Computed values

When a defect pair of a Ca atom occupying an Al lattice site and a Si atom occupying an Al lattice site (Ca_Al–Si_Al) in α-Al2O3 (No. 167) (charge -1, spin 1/2, about C1 symmetry, nucleus: O with 1 Si at 1.75 Å and 3 Al at 1.87 to 2.15 Å, 1.75 Å from the atom with the most spin) is calculated with r2SCAN on HSE06 geometries (remark: this charge is never the stable one; in a test radical the isotropic part was over 25% off the all-electron value), the isotropic ¹⁷O HFCC is -110 MHz and the ¹⁷O anisotropic hfi parameter (A∥ − a)/2 is -8.04 MHz.
When Pt on Ga's site in beta-Ga2O3 (C2/m) (charge 0, spin 1/2, on the Ga site with 6 O at a mean 2.00 Å, about C1 symmetry, nucleus: O with 3 Ga at 1.84 to 2.01 Å and 1 Pt at 2.29 Å, 2.29 Å from the atom with the most spin) is calculated with DD-PBE0 on HSE06 geometries, the isotropic ¹⁷O HFCC is -97.7 MHz, the ¹⁷O anisotropic hfi parameter (A∥ − a)/2 is -21.5 MHz, the nuclear quadrupole coupling constant of ¹⁷O is -2.52 MHz and the spin-up minus spin-down electron count in the atom's Voronoi cell is 0.132 electrons.
We ran r2SCAN on HSE06 geometries on La on Zr's site next to Y on Zr's site in monoclinic ZrO2 (P21/c) (charge -1, spin 1/2, about C1 symmetry, nucleus: O with 1 Zr at 2.08 Å, 1 O at 2.14 Å, 1 Y at 2.17 Å and 1 La at 2.31 Å, with the most spin) (remark: this charge is never the stable one; in a test radical the isotropic part was over 25% off the all-electron value) and found that its isotropic ¹⁷O HFCC is -78.5 MHz and its ¹⁷O anisotropic hfi parameter (A∥ − a)/2 is -82.5 MHz.
When a defect pair of a Sc atom occupying a Hf lattice site and a Sc atom occupying a Hf lattice site (Sc_Hf–Sc_Hf) in baddeleyite-type HfO2 (charge -1, spin 1/2, about C1 symmetry, nucleus: O with 2 Hf at 2.01 to 2.03 Å and 1 Sc at 2.15 Å, 2.77 Å from the atom with the most spin) is calculated with r2SCAN on HSE06 geometries (remark: this charge is never the stable one; in a test radical the isotropic part was over 25% off the all-electron value), the isotropic ¹⁷O HFCC is -4.74 MHz and the ¹⁷O anisotropic hfi parameter (A∥ − a)/2 is -5.82 MHz.
When a defect pair of a Sc atom occupying a Mg lattice site and a Ti atom occupying a Mg lattice site (Sc_Mg–Ti_Mg) in periclase (MgO) (charge +1, spin 1, about C2v symmetry, nucleus: O with 5 Mg at 2.10 to 2.13 Å and 1 Ti at 2.13 Å, 2.13 Å from the atom with the most spin, mean of 2 alike) is calculated with r2SCAN on HSE06 geometries (remark: in a test radical the isotropic part was over 25% off the all-electron value), the isotropic ¹⁷O HFCC is -1.78 MHz and the ¹⁷O anisotropic hfi parameter (A∥ − a)/2 is -1.95 MHz.
When a Ru atom occupying a Ge lattice site (Ru_Ge) in rutile GeO2 (No. 136) (charge +1, spin 3/2, about D2h symmetry, nucleus: O with 2 Ge at 1.89 Å and 1 Ru at 1.94 Å, 1.94 Å from the atom with the most spin, mean of 2 alike) is calculated with HSE06, the isotropic ¹⁷O HFCC is -1.07 MHz, the ¹⁷O anisotropic hfi parameter (A∥ − a)/2 is -3.99 MHz, the nuclear quadrupole coupling constant of ¹⁷O is 7.23 MHz, the asymmetry parameter of the electric-field-gradient (EFG) tensor is 0.28, the spin-up minus spin-down electron count in the atom's Voronoi cell is 0.086 electrons and the s-orbital spin population in the atom's PAW sphere is 0.001 electrons.
We ran r2SCAN on HSE06 geometries on a Ca atom occupying an Y lattice site (Ca_Y) in bixbyite Y2O3 (charge 0, spin 1/2, on the Y site with 6 O at a mean 2.28 Å, about C1 symmetry, nucleus: O with 4 Y at 2.25 to 2.33 Å, 2.84 Å from the atom with the most spin) (remark: a lower, rearranged state exists; in a test radical the isotropic part was over 25% off the all-electron value) and found that its isotropic ¹⁷O HFCC is -10.6 MHz and its ¹⁷O anisotropic hfi parameter (A∥ − a)/2 is -13.2 MHz.
We ran HSE06 on a defect pair of an As atom occupying a Si lattice site and a Ga atom occupying a Si lattice site (As_Si–Ga_Si) in quartz (SiO2) (No. 154) (charge -1, spin 1/2, about C1 symmetry, nucleus: O with 1 Si at 1.62 Å and 1 As at 1.84 Å, 1.84 Å from the atom with the most spin) (remark: this charge is never the stable one) and found that its isotropic ¹⁷O HFCC is -119 MHz, its ¹⁷O anisotropic hfi parameter (A∥ − a)/2 is -40.3 MHz, its nuclear quadrupole coupling constant of ¹⁷O is -5.72 MHz, its asymmetry parameter of the electric-field-gradient (EFG) tensor is 0.81, its spin-up minus spin-down electron count in the atom's Voronoi cell is 0.233 electrons and its s-orbital spin population in the atom's PAW sphere is 0.015 electrons.
We ran HSE06 on Cu on Zn's site next to S on O's site in wurtzite ZnO (P63mc) (charge +2, spin 1/2, about C1 symmetry, nucleus: O with 4 Zn at 1.94 to 1.98 Å, 4.84 Å from the atom with the most spin) and found that its isotropic ¹⁷O HFCC is -3.61 MHz, its ¹⁷O anisotropic hfi parameter (A∥ − a)/2 is -1.93 MHz, its nuclear quadrupole coupling constant of ¹⁷O is 0.77 MHz, its asymmetry parameter of the electric-field-gradient (EFG) tensor is 0.65, its spin-up minus spin-down electron count in the atom's Voronoi cell is 0.011 electrons and its p-orbital spin population in the atom's PAW sphere is 0.009 electrons.
We ran HSE06 on a Mn atom occupying a Hf lattice site (Mn_Hf) in hafnon (HfSiO4) (charge +2, spin 5/2, about Cs symmetry, nucleus: O with 1 Si at 1.63 Å and 2 Hf at 2.14 to 2.24 Å, 5.12 Å from the atom with the most spin, mean of 2 alike) and found that its isotropic ¹⁷O HFCC is -2.00 MHz, its ¹⁷O anisotropic hfi parameter (A∥ − a)/2 is -1.89 MHz, its nuclear quadrupole coupling constant of ¹⁷O is -2.48 MHz, its asymmetry parameter of the electric-field-gradient (EFG) tensor is 0.81, its spin-up minus spin-down electron count in the atom's Voronoi cell is 0.051 electrons and its s-orbital spin population in the atom's PAW sphere is 0.002 electrons.